Computed values

HSE06 hybrid DFT predicts that Ac1 Cs2 La1 S1 Se3 (space group Pm, #6) has a calculated band gap of 3.1 eV.